{"formula": "Si dangling bond back-bonded to two Si and one O near the HfSiO₄/Si(001) interface", "case": "0.7 Å into the Si from interface 1, the upper (001) face of Si against HfSiO4, total charge +1, reaction: Si-H + H in a bond of the channel → bare Si + H2", "xc": "HISS", "remark": "one path at one site in one model; the same calculation in HSE06 missed its lab check", "energy of the activated complex (ref. neutral DB alone, H₂(g) and one hole at the Si VB edge) [eV]": 0.31, "product-state energy referenced to the neutral dangling bond alone, gaseous H₂ and a hole at the valence band edge of Si [eV]": -0.44}